Calculated properties

## (0 0 1)-oriented rock-salt potassium bromide surface (Fm-3m, No. 225), 19.7 Å thick layer
GGA-PBEsol results
share of 589 nm light that the free film absorbs: 0.000 %
share of 193 nm light that the free film absorbs: 16.27 %

## SnPt4S10 (C2/m)
rVV10 results
computed widest gap near the Fermi level: 0.609 eV
computed gap between filled and empty levels: 0.609 eV

## (0 0 1)-oriented monoclinic ordered In0.5Ga0.5AlO3 surface (C2/c, No. 15), 5.2 Å thick layer
HSE12s+SOC results
computed band gap: 3.33 eV

## rhombohedral ordered Ga0.875Al0.125As0.875Sb0.125 (R3m, No. 160), neutral Ga vacancy (V_Ga) (site 7 of 7), 48-atom host supercell
r²SCAN+rVV10 results
remark: doubtful
net spin moment of the cell: 0.249 μB
largest spin moment on one atom: 0.054 μB